We ran DFT-HSE06 on Cd<sub>4</sub>TeSe<sub>2</sub>S (Pm) (remark: doubtful: it includes the strain energy of another functional's geometry) and found that its energy of mixing from Cd2SeS and Cd2TeSe in the P3m1 structure is 3.310 meV/atom.